| crystal | symmetry | case | functional | remark | result |
|---|---|---|---|---|---|
| HfZrGe2O8 | I-4 | -0.8% biaxial strain in the (001) plane | GGA-PBEsol | doubtful | mh* (harmonic average over directions) 1.447 m0 |
| CaCoNiAs2 | I-4m2, no. 119 | - | MACE-MPA-0 (machine-learned potential) | - | volume 17 Å3/atom |